rev-vdW-DF2 predicts that Co on Mo's site beside an adatom of H in free-standing monolayer 2H-MoS2 (remark: not checked against measurements) has a pairing energy (positive = bound) for neutral defects of 2.13 eV.